orthorhombic calcium monosilicide [Cmcm, No. 63], atomic site-swapping disorder, LRO parameter 0.75, ordered = 1, random = 0 by PBEsol (remark: the lattice partly rebuilt itself on relaxing; a cell changed shape, which a film might not allow) => typical nearest-neighbor distance d(Ca–Ca) 3.46 Å, typical interatomic distance from calcium to the closest silicon atom 2.94 Å, typical nearest-neighbor distance d(Si–Si) 2.42 Å